Computed values

Crystal & Space group & System & Theory & Remark & Result \\
\hline
AuTe2Cl & Cm & (010) surface, 4.0 Å film & DFT-PBEsol & doubtful & density of states within about 0.2 eV of the Fermi level 0.053 states/eV per atom \\
In$_{2}$SiO$_{5}$ & P$\bar{1}$, triclinic & Pb dopant on an In site ($\mathrm{Pb_{In}}$) (site 4 of 4), site fraction 1/8 & DFT (LDA) & doubtful & net spin moment of the cell 0.332 μB; largest spin moment on one atom 0.082 μB \\
rock-salt titanium carbide & Fm$\bar{3}$m, cubic & - & r2SCAN+D3(BJ)-ATM & - & density of states within about 0.4 eV of the Fermi level 0.125 states/eV per atom \\
MgSbSe$_{2}$I(100) slab & C2/m, monoclinic & 19.8 Å thick & DFT-HSE06 & - & calculated band gap 1.57 eV \\
SnZr$_{2}$ & Pnma, orthorhombic & - & MACE-MPA-0 (machine-learned potential) & - & shear modulus (Hill average) 34.49 GPa; Young's modulus (Hill average) 92.74 GPa; Poisson's ratio (Hill average) 0.344; longitudinal speed of sound in a polycrystal 4.432 km/s; transverse speed of sound in a polycrystal 2.159 km/s; elastic Debye temperature 255.7 K \\
CuNi$_{4}$Ta & F$\bar{4}$3m, cubic & neutral C at an interstitial site ($\mathrm{C_{i}}$), supercell size: 24 atoms, reference: pure elements & rev-vdW-DF2 & doubtful: it includes the strain energy of another functional's geometry & formation energy 2.31 eV \\
platinum disulfide & - & neutral S monovacancy ($\mathrm{V_{S}}$) in a sheet, 36-atom simulation cell & vdW-DF-C09 & doubtful & ionization potential 5.93 eV \\
Sr$_{4}$S$_{3}$ & R$\bar{3}$m, rhombohedral & - & DFT-HSE06 & doubtful: it includes the strain energy of another functional's geometry & formation energy -1.96 eV per atom \\